Within r2SCAN+U, Cr4Sn3(CPO4)(PO4)7 [#8] is found to have a ρ of 3.92 g/cm3 and a formation energy ΔEcp relative to the most competing phases of 201 meV per atom. Within r2SCAN, a neutral vacant S site in AgAlSnS4 [#95] is found to have a net moment change per monovacancy (ΔM_vac) of 0.00 μ_B. La2MoO6 [#121] was studied in derived from HSE06, and from the study of self-trapping (r2SCAN, with the carrier's self-interaction removed), with any spin-orbit correction, where its computed electron polaron level relative to the valence band maximum, with any spin-orbit correction to Eg equals 3.16 eV. Within r2SCAN for the defects, against the other code's G0W0 band edges, cubic SrTiO3 [Pm-3m] is found to have a p-type pinning energy E_pin(p) − E_VBM(G₀W₀) of 1.19 eV. Ta3Te2 [#139] was studied in r2SCAN+rVV10, where its net spin moment equals 0.00 μB/atom. MgGa2GeN4 [I-42m] (face: (0 0 1)) was studied in r2SCAN, where its surface energy γ of the (001) face with its energetically favored termination equals 2.24 J m⁻². Within r2SCAN+rVV10, Zn2SnGeN4 [#31] is found to have a ρ of 6.39 g/cm3, a formation energy ΔEcp relative to the most competing phases of 10 meV per atom and a cohesive energy of the solid of 4.00 eV atom⁻¹. Within r2SCAN, the (110) surface of ZrNbN [#129] is found to have a WF of 3.70 eV. Mg7In8ReF40 [P-1] was studied in r2SCAN, where its cell volume per atom equals 13.4 Å³/atom. Within r2SCAN, Nb3C2 [#70] is found to have a ρ of 7.66 g/cm3, a formation energy ΔEcp relative to the most competing phases of 21 meV per atom, a cohesive energy of the solid of 7.54 eV atom⁻¹ and a total density of states (TDOS) at EF of 0.54 per eV per atom. Sr2Bi2Te5 [#164] was studied in r2SCAN+rVV10, where its formation energy per atom equals -1.02 eV atom⁻¹. Within r2SCAN, Ti3Zn3C [#227] is found to have an incompressibility of 141 GPa.